Calculated properties

| compound | case | method | remark | transition level above valence band of amorphous InGaZn4O7 (+5/+4) [eV] |
|---|---|---|---|---|
| W on Zn's site with added H near the interface of amorphous HfO2 on amorphous InGaZn4O7 | 0.3 Å into the amorphous HfO2 from interface 1 | r²SCAN | one site in one model; one charge is only metastable; the glass itself may hold the carrier; the passivant doesn't stay bonded at the defect; includes a wider rearrangement of the stack; the same calculation in HSE06 missed its lab check | 2.02 |